* a-InGaZnO (In:Ga:Zn = 1:3:6), Zn atom (bonded to 4 O at 1.91 to 2.12 Å), defect-free, quenched sample 3: r2SCAN with semicore states (remark: such values missed their lab check; a learned potential made the glass) ⁶⁷Zn C_Q 34.9 MHz
* HNMe2 adsorbed on bare Si(100), with buckled dimers (p(2×2)), coverage 0.85 per nm², intact: r2SCAN+rVV10 net QTAIM charge of the adsorbate -0.03 e, adsorption-induced vacuum level shift -1.03 eV